Simulation summary

According to PBEsol, Co4InGe3 in R3 has a formation energy of -0.12 eV per atom.

According to EAM (force field), FePtPdNi in Pmmm (biaxially strained by +2.4% in the (010) plane) has a volume of 13.0 Å³ per atom.

According to HSE06, Al4P2AsSb in Pmm2 (-2% biaxial strain in the (010) plane) has a computed band gap of 0.95 eV.

At the PBEsol level, WMoB4 in P-6m2 shows a formation energy of -0.44 eV per atom.

At the rev-vdW-DF2 level, W₃MoSe₄Te₄ in Pm (uniaxially strained by +2.4% along [100], zero transverse strain) shows a mean electron effective mass of 0.55 electron masses.

At the HSE06@PBE level, Ga₃Al₃P₅As in Pmm2 (uniaxially strained by +1% along [100], zero transverse strain) shows a computed band gap of 2.11 eV.

According to MACE-MPA-0 (machine-learned potential), InGaPBi in Pmm2 (remark: doubtful: it relaxed to a cell whose proportions differ from the given one's by over 8%) has a volume of 29.2 Å³ per atom.

According to PBEsol+U, titanium orthosilicate in Imm2 (remark: doubtful) has a mean electron effective mass of 5.16 electron masses.

According to WC, K₂InBO₄ in F4̄3m has a computed band gap of 2.07 eV.

At the PBE level, InGa2P2As in Imm2 shows a lowest optical phonon at the zone centre (negative if imaginary) of 62.25 cm⁻¹.

At the PBE level, MgZnSe₂ in R3̄m (0.5 GPa) (remark: without LO-TO splitting) shows a highest zone-center phonon frequency of 262 cm⁻¹.

At the RPBE level, a sheet of ZrTiSe4 (-1% biaxial strain in its plane) (remark: doubtful: the k-mesh, or the interpolation on it, may be too coarse) shows a work function of 5.24 eV.